Calculated properties

DFT (PBEsol) gives PbRuBa2O6 [P4/mmm, #123] a maximum local spin moment of 1.883 μB.